Simulation summary

crystal, symmetry, method, result
MoNiB, Pnma, DFT (r2SCAN), quadrupole coupling size (Ni) 9.91 MHz; highest NQR line (Ni) 5.06 MHz; field gradient Vzz (B) 0.31 ×10²¹ V/m²; field gradient's asymmetry (B) 0.46; quadrupole coupling size (B) 0.304 MHz; highest NQR line (B) 0.157 MHz
Rb2CuAuS2, C2/m, r²SCAN+rVV10, quadrupole coupling size (Cu) 43.7 MHz; highest NQR line (Cu) 22.2 MHz; field gradient Vzz (S) 9.04 ×10²¹ V/m²; field gradient's asymmetry (S) 0.84; quadrupole coupling size (S) 15.2 MHz; highest NQR line (S) 8.44 MHz
NbVSi, Pnma, DFT (r2SCAN), quadrupole coupling size (V) 3.60 MHz; highest NQR line (V) 0.770 MHz; field gradient Vzz (Si) -1.35 ×10²¹ V/m²; field gradient's asymmetry (Si) 0.42
Pd5SbAs, P4/mmm, DFT (r2SCAN), quadrupole coupling size (As) 16.6 MHz; highest NQR line (As) 8.29 MHz